Compound & Case & Theory & Remark & TS energy (relative to the isolated molecule and bare glass) [eV] & Activation barrier ΔE‡ referenced to the molecule's most stable precursor state at the bond [eV] \\
\hline
p-OSG (SiCOH) with 2 CH3 per 3 Si (cell composition Si$_{27}$C$_{18}$O$_{45}$H$_{54}$) & reaction Si-CH3 + HBr → Si-Br + CH4 of one molecule with one Si-CH3 bond, one bond selected for low E$_{product}$, r = 1.84 Å, θ(Si–C–X) = 110°/111°/111°, nearest neighbors of attacked Si: 3 O and 1 C, of leaving C: 3 H and 1 Si & PBE0-D3(BJ) on r2SCAN+rVV10 geometries & barely checked against measurements; the glass is a bond-switching model; probably about 0.2 eV too low, to judge by coupled cluster on molecules & 1.55 & 1.81 \\